Compound  Space group  Method  Lowest optical phonon at the zone centre (negative if imaginary) [cm⁻¹]
In4NAs2Sb  I-4  PET-MAD-S 1.6 (machine-learned potential)  53.14